Computed values

compound; case; theory; remark; result
amorphous InGaZnO4 (a-InGaZnO4); "O atom (bonded to 1 In, 1 Ga and 2 Zn; 3.80 Å from the defect) at interstitial H (charge +1; as a hydroxyl; nearest metals Zn at 2.3 Å, In at 2.5 Å, Zn at 2.6 Å, Ga at 2.6 Å and Zn at 2.8 Å)"; HSE06 on r2SCAN geometries; "such values missed their lab check; a learned potential made the glass"; ¹⁷O quadrupole coupling constant (C_Q) 1.43 MHz
amorphous InGaO_x (In/Ga = 1/1); "O atom (bonded to 3 In and 1 Ga; to 2 In and 1 Ga without the defect; 3.97 Å from the defect) at an O vacancy holding one H (charge +1; as H on metal; the missing O was bonded to 2 In and 1 Ga; nearest metals In at 1.8 Å, In at 2.0 Å, Ga at 2.8 Å, In at 3.6 Å and Ga at 3.7 Å)"; LAK on r2SCAN geometries; "such values missed their lab check; a learned potential made the glass; includes a lasting rearrangement of the glass"; ¹⁷O quadrupole coupling constant (C_Q) -2.11 MHz
amorphous In-Ga-Zn oxide (In:Ga:Zn = 1:3:2); "O atom (bonded to 1 In, 1 Ga and 1 Zn; 2.84 Å from the defect) at an O vacancy holding one H (charge +1; as H on metal; the missing O was bonded to 2 Ga and 1 Zn; nearest metals Ga at 1.9 Å, Zn at 1.9 Å, Ga at 2.4 Å, Ga at 3.7 Å and Zn at 3.9 Å)"; DFT (r2SCAN); "such values missed their lab check; a learned potential made the glass"; "¹⁷O quadrupole coupling constant (C_Q) 5.36 MHz; quadrupolar asymmetry 0.53"
amorphous InGaO_x (In/Ga = 1/5); "O atom (bonded to 3 Ga; 3.21 Å from the defect) at interstitial H (charge -1; as a hydroxyl; nearest metals Ga at 2.6 Å, Ga at 2.6 Å, Ga at 2.7 Å, Ga at 2.8 Å and Ga at 2.8 Å)"; LAK on r2SCAN geometries; "such values missed their lab check; a learned potential made the glass; metals trap two of the electrons, and in HSE06 such forms are almost never as stable as charge +1; includes a lasting rearrangement of the glass"; ¹⁷O quadrupole coupling constant (C_Q) 4.54 MHz
amorphous InZnO_x (In/Zn = 1/2); "O atom (bonded to 2 In and 2 Zn; 2.64 Å from the defect) at an O vacancy (charge 0; the missing O was bonded to 2 In and 3 Zn; nearest metals Zn at 2.0 Å, In at 2.0 Å, Zn at 2.1 Å, In at 2.2 Å and Zn at 2.5 Å)"; HSE06 on r2SCAN geometries; "such values missed their lab check; a learned potential made the glass; it may ionize in a larger cell"; ¹⁷O quadrupole coupling constant (C_Q) -2.20 MHz
amorphous InZnO_x (In/Zn = 2/1); "O atom (bonded to 4 In; 2.73 Å from the defect) at an O vacancy (charge 0; the missing O was bonded to 3 In; nearest metals In at 1.4 Å, In at 2.1 Å, In at 2.4 Å, In at 3.3 Å and In at 3.3 Å)"; HSE06 on r2SCAN geometries; "such values missed their lab check; a learned potential made the glass"; ¹⁷O quadrupole coupling constant (C_Q) -3.52 MHz
amorphous In-Ga-Zn-O (In:Ga:Zn = 4:1:1); O atom (bonded to 1 In, 1 Ga and 2 Zn at 1.88 to 2.22 Å), quenched sample no. 4, free of defects; DFT (r2SCAN); "such values missed their lab check; a learned potential made the glass"; "¹⁷O quadrupole coupling constant (C_Q) -3.35 MHz; quadrupolar asymmetry 0.78"
amorphous In-Ga-Zn oxide (In:Ga:Zn = 3:1:1); "O atom (bonded to 2 In, 1 Ga and 1 Zn; to 2 In and 2 Zn without the defect; 2.77 Å from the defect) at interstitial H (charge -1; as a hydroxyl; nearest metals In at 2.7 Å, In at 2.8 Å, In at 2.9 Å, In at 3.0 Å and Zn at 3.1 Å)"; LAK on r2SCAN geometries; "such values missed their lab check; a learned potential made the glass; metals trap two of the electrons, and in HSE06 such forms are almost never as stable as charge +1; includes a lasting rearrangement of the glass"; ¹⁷O quadrupole coupling constant (C_Q) 3.97 MHz